When CoNiW$_{2}$P$_{4}$ [P$\bar{3}$m1] is calculated with PBEsol+DMFT, the highest long-lived on-site d-electron moment in the paramagnetic (PM) phase is 0.085 μB, the largest unscreened (instantaneous) d-shell local moment is 1.308 μB and the quasiparticle mass renormalization is 1.121.
We ran PET-OMat-S (machine-learned potential) on Ba$_{3}$S$_{2}$Se [P$\bar{3}$m1] and found that its lowest Γ-point phonon frequency excluding acoustic modes (imaginary reported as negative) is 58.91 cm⁻¹.